According to HSE06 on r2SCAN geometries, an O atom (neighbours Zn at 1.88 Å (which has 2 O), Zn at 1.90 Å (4 O), In at 2.14 Å (5 O); 3.37 Å from the defect) at an O vacancy holding one H (charge 0; as H on metal; the missing O was bonded to 2 In, 1 Ga and 1 Zn; nearest metals Zn at 1.6 Å, In at 2.1 Å, In at 2.7 Å, Ga at 3.2 Å and Zn at 3.5 Å) in low-density amorphous InGaZnO4 (5.53 g/cm³) (remark: not checked against measurements; a learned potential made the glass; this form is never the stable one in HSE06) has a ¹⁷O a_iso of -32.5 MHz, a principal ¹⁷O hyperfine coupling constant of smallest magnitude of -23.3 MHz, a ¹⁷O hyperfine principal value (intermediate in magnitude) of -23.7 MHz and an oxygen-17 principal hyperfine parameter A of largest magnitude of -50.3 MHz.
At the r2SCAN on PBEsol geometries level, randomly placed Mo atoms on Si sites in Mo5Si3 [I4/mcm] (6.2 per 100 lattice sites, or 17% of the Si sites) shows a rough proportion of the projected density of states (PDOS) at the Fermi energy due to silicon of 1 % and a rough proportion of the projected density of states (PDOS) at the Fermi energy due to molybdenum of 99 %.
According to r2SCAN-D4//ωB97X-D3(BJ), the gas-phase dissociative electron attachment e⁻ + Mo(CF3)Cl5 → Mo(CF3)Cl4⁻ + Cl (remark: not checked against measurements) has a thermodynamic threshold (T = 0 K) of -2.17 eV.
At the DFT-HSE06 level, a nearest-neighbor Va_Ge–Va_O pair in argutite (GeO2) (charge -1, spin 1/2, about Cs symmetry, nucleus: O with 3 Ge at 1.87 to 1.92 Å, 2.65 Å from the atom with the most spin, mean of 2 alike) shows a p-projected spin magnetization within the atom's PAW sphere of 0.016 electrons.
At the HSE06 (partly with r2SCAN force constants) + T-matrix and Boltzmann transport level, P on Si's site in beta-Si3N4 [P63/m] (charge +1, no free-carrier scattering, 1e20 defects/cm³, averaged over directions) (remark: the same calculation in r2SCAN missed its lab check on dopants that give free carriers; the defect's scattering is probably a little low; this method makes the pure crystal's conductivity far too high; a defect's relative effect may be much too large) shows a decrease in the lattice contribution to the thermal conductivity at room temperature of 8.5 %.
At the DFT-HSE06 level, the Ag_Zn defect in wurtzite ZnO [#186] shows an emission linewidth at room temperature for electron capture by the 0 charge state of 0.57 eV.
At the rev-vdW-DF2 level, MoO2(NH2)Br2(ad) → MoO2(NH2)Br(ad) + Br(ad) on β-Mo2N(001) (Mo/N-terminated) shows a molybdenum-bromine distance in the activated complex (bond being broken) of 3.19 Å, an absolute value of the transition-state imaginary frequency, frozen slab of 38 cm⁻¹, a net Bader charge of the adsorbate at the transition state of -1.60 e and a ZPE correction to the forward barrier of -0.01 eV.
According to DFT (LDA), a (001) superlattice composed of the perovskites SrTiO3 and LaAlO3 (1 and 1 cation planes in turn, stress-free, space group P4bm, pseudocubic axes a ≤ b) (remark: the same calculation in r2SCAN+rVV10 missed its lab check; omits the quantum motion that keeps real SrTiO3 non-polar) has a soft TO mode frequency for E ∥ a of 162 cm⁻¹, a soft-mode frequency along the b axis of 162 cm⁻¹, a wavenumber of the soft transverse optical phonon polarised along c of 188 cm⁻¹, a soft-mode fraction of the ionic dielectric constant along a of 0.37, a fraction of the b-axis ionic permittivity due to the soft mode of 0.37 and a proportion of the ionic dielectric response along c arising from the soft phonon of 0.30.
At the r2SCAN on r2SCAN+rVV10 geometries level, the reaction Si-H + NH3 → Si-NH2 + H2 of one molecule with one Si-H bond in hydrogenated amorphous silicon carbide (SiC:H) with 42% H (modelled as Si40C44H60) (at one 1.49 Å bond picked as typical, with the attacked Si bonded to 2 H and 2 C, and the leaving H to 1 Si) (remark: not checked against measurements; the glass is a bond-switching model) shows a reactant complex energy with respect to the isolated molecule and the empty glass of 0.18 eV.
At the r2SCAN with spin–orbit coupling + Boltzmann transport with a constant mean free path level, Cu5 K2 Te5 [#63] (r2SCAN structure, axes a < b < c) (remark: the same calculation in r2SCAN missed its lab check; without dispersion, so weakly bound layers or chains may lie too far apart; a component's sign depends on the scattering that is assumed; may not be converged; so anisotropic that a polycrystal's value can lie far from the mean; numerically unsure, as it hardly conducts in one direction) shows an ordinary Hall effect (OHE) coefficient in a weak a-axis magnetic field at 295 K (negative for electrons) of -540 ×10⁻¹⁰ m³/C, an ordinary Hall coefficient R_0 at 295 K in a weak field parallel to b (negative for electron-like carriers) of 31.2 ×10⁻¹⁰ m³/C, a low-field ordinary Hall coeff. (295 K, B ∥ c, n-type negative) of 16.5 ×10⁻¹⁰ m³/C and a direction-averaged ordinary low-field Hall coefficient R_H at 295 K (negative for electrons) of -164 ×10⁻¹⁰ m³/C.
According to binary-encounter-Bethe (BEB) theory on Hartree-Fock orbitals with an ωB97M-V threshold, gaseous TiOBr (name: bromooxotitanium) (remark: not checked against measurements; its ionization threshold is unsure; Hartree-Fock's electronic state may differ from DFT's) has a peak electron-impact total ionization cross section (TICS) of 9.12 Å² and an electron energy at the peak of the ionisation cross section of 71 eV.
At the LAK on r2SCAN geometries level, an O atom (bonded to 3 In and 1 Zn; 3.91 Å from the defect) at interstitial H (charge -1; as H on metal; nearest metals Zn at 1.7 Å, In at 1.8 Å, Zn at 3.0 Å, In at 3.2 Å and In at 3.3 Å) in amorphous In-Zn oxide (In:Zn = 2:1) (remark: such values missed their lab check; a learned potential made the glass; usually not the lowest form at this charge; the sign means little, as η is near 1) shows a ¹⁷O quadrupolar coupling constant C_Q of 1.70 MHz.
At the LAK on r2SCAN geometries level, an O atom (bonded to 1 In and 4 Zn; 3.81 Å from the defect) at an O vacancy holding two H (charge +2; as one H on metal and a hydroxyl; the missing O was bonded to 3 In; nearest metals In at 2.1 Å, In at 2.2 Å, In at 2.9 Å, Zn at 3.5 Å and In at 3.6 Å) in amorphous ternary oxide containing indium and zinc in a mole ratio of 1 to 5 (remark: such values missed their lab check; a learned potential made the glass) shows a ¹⁷O quadrupolar coupling constant C_Q of -2.11 MHz.
At the ωB97M-V/SMD//B3LYP-D4 level, the reaction H2O + GeCl2(OH)(OGeH3) → GeH3(OH) + GeCl2(OH)2 in aqueous solution (undissociated molecules at 1 mol/L in pure water, no explicit solvent) (remark: checked against only a few measurements) shows a change in Gibbs energy on reaction at 25 °C of -0.3 kJ mol⁻¹ and an electronic energy change of the reaction of 15.6 kJ mol⁻¹.
At the PBEsol ΔSCF on HSE06+D3(BJ) geometries level, a W atom (bonded to 5 Se at 2.49 to 2.54 Å and 1 W at 3.09 Å; 2.5 Å from the defect's centre; 3.1 Å into the monolayer WSe2 from the interface) at a Se vacancy (charge -1; spin moment 1 μB; 1.6 Å into the monolayer WSe2 from the interface) in a stack of monolayer WSe2 capped with amorphous HfO2 (remark: atoms' shifts narrowly missed their lab check; one small model of the interface) shows an initial-state part of the W 4f shift (relative to the mean line inside the monolayer WSe2 without the defect) of -0.53 eV and a final-state (screening) part of the W 4f shift (relative to the mean line inside the monolayer WSe2 without the defect) of -0.05 eV.
At the DFT (LDA) level, Ti-substituted Pca2₁ Hf0.5Zr0.5O2, 6.25% of cation sites ((111) film at -1% biaxial strain, one quasi-random Hf15Zr15Ti2O64 cell) (remark: not checked against measurements) shows a unit-cell edge length a of 5.163 Å, a lattice constant b of 4.957 Å and a unit-cell parameter c of 4.980 Å.